Computed values

According to PBEsol, Y₅Sc₄In₄ (space group #87) has an electronic density of states near the Fermi level (within about 0.4 eV) of 1.116 states/eV per atom, a G_VRH of 21.17 GPa, a Hill-averaged Young's modulus of 56.57 GPa, an elastic stiffness c11 of 65.71 GPa, an elastic stiffness c12 of 51.26 GPa and an elastic stiffness c13 of 48.72 GPa.

According to TM, ordered Sn₀.₁₂₅Ge₀.₂₅Si₀.₆₂₅ (space group #156) has an electronic density of states near the Fermi level (within about 0.4 eV) of 0.120 states/eV per atom.

At the HISS level, a neutral Ta-site vacancy (V_Ta) (site 3 of 3) in Ta₃MoAs₃P (space group #8) (24-atom cell) shows an electronic density of states near the Fermi level (within about 0.4 eV) of 0.262 states/eV per atom.

At the PBEsol level, Mo₂CSi (space group #187) shows an electronic density of states near the Fermi level (within about 0.4 eV) of 0.494 states/eV per atom.